Computed values

aqueous cleavage of the Si-C bond of SiF3-CH=CH2 (a cluster model of a low-k film, as made or after a plasma) by F⁻, 3 further explicit waters, etchant at 1 mol/L, associative path by r²SCAN-D4/SMD//B3LYP-D4 (remark: this method missed its lab check; the change with temperature is unreliable) → log10 of the Eyring rate per bond in s⁻¹ (80 °C, 1 mol/L of etchant) -1.2
the aqueous cleavage of the Zr-O bond of Zr(OH)3-OZr(OH)3 (a cluster model of ZrO2) by HF, no further explicit waters, etchant at 1 mol/L, a path on which the metal first binds the new group by r²SCAN-D4/SMD//B3LYP-D4 (remark: this method missed its lab check; the change with temperature is unreliable; the metal has fewer neighbors than in many solids, so may react far more easily than its film; the metal may hold too few waters; ωB97M-V's barriers on metals are below measured ones; forms with a further bridge, which can be much lower, were left out) → log10 of the Eyring rate per bond in s⁻¹ (80 °C, 1 mol/L of etchant) 4.6
the aqueous cleavage of the Y-O bond of Y(OH)2(H2O)-OSi(OH)3 (a cluster model of a silicate of Y) by water, 3 further explicit waters, in pure water, hydrolysis by PBE0-D3(BJ)/SMD//B3LYP-D4 (remark: this method missed its lab check; the change with temperature is unreliable; the metal has fewer neighbors than in many solids, so may react far more easily than its film; the metal may hold too few waters; ωB97M-V's barriers on metals are below measured ones; forms with a further bridge, which can be much lower, were left out) → log10 of the Eyring rate per bond in s⁻¹ (80 °C, in pure water) 8.4, log10 of the Eyring rate per bond in s⁻¹ (160 °C, in pure water) 9.2
OH⁻ cleavage of Si-C in SiF₃-CH₂F(aq), a cluster model of a low-κ film as made or after plasma, 3 further explicit waters, etchant at 1 mol/L, associative path by ωB97M-V/C-PCM//B3LYP-D4 (remark: this method missed its lab check; the change with temperature is unreliable) → log10 of the Eyring rate per bond in s⁻¹ (80 °C, 1 mol/L of etchant) -6.3